Computed values

[r2SCAN+rVV10] sodium gallium iodide (NaGa2I3) (I4/mmm): nearest neighbours (Na–I) = 3.18 Å, nearest neighbours (Ga–I) = 3.22 Å
[r²SCAN] Rh-In-Sn compound RhInSn (F-43m): plasma frequency = 7.23 eV, rms Fermi velocity = 9.40 ×10⁵ m/s, resistivity times mean free path = 8.98 ×10⁻¹⁶ Ω m²
[r2SCAN shifted to the HSE06 gap] silver vanadium oxide (Ag2V2O7) (C2/m): calculated onset above band gap = 0.20 eV, onset of direct absorption at 10 per μm = 1.55 eV, direct absorption at 589 nm = 37 per μm, efficiency of an ideal solar cell 0.5 μm thick by direct absorption = 26.4 %
[r²SCAN] CaIrF6 (Fm-3m): other spins edge below the valence band top = 0.26 eV, other spins edge above the conduction band bottom = 2.66 eV